RPBE on rescaled r2SCAN geometries run on RuAl (Pm-3m), free-standing 1.05 nm thick (110) film, 5 atomic layers, with 7.9 F atoms/nm² adsorbed in an ordered layer on the top face, 300 K, current along [1-10] (remark: not checked against measurements; functionals differ widely on its moments) finished: ballistic conductance per width (Fermi level shifted by -0.2 eV) = 11.7 G₀/nm, ballistic conductance per width (Fermi level shifted by -0.1 eV) = 11.6 G₀/nm, ballistic conductance per width (Fermi level shifted by +0.1 eV) = 8.36 G₀/nm, ballistic conductance per width (Fermi level shifted by +0.2 eV) = 7.52 G₀/nm
PBEsol on rescaled r2SCAN geometries run on cubic Al3Sc (#221), unsupported (100) film with a thickness of 1.02 nm, made, 5 atomic layers, both faces Al-terminated, with 6 O atoms/nm² adsorbed in an ordered layer on the top face, 300 K, current along [011] (remark: not checked against measurements) finished: ballistic conductance per width (Fermi level shifted by -0.2 eV) = 4.19 G₀/nm, ballistic conductance per width (Fermi level shifted by -0.1 eV) = 4.75 G₀/nm, ballistic conductance per width (Fermi level shifted by +0.1 eV) = 6.22 G₀/nm, ballistic conductance per width (Fermi level shifted by +0.2 eV) = 5.77 G₀/nm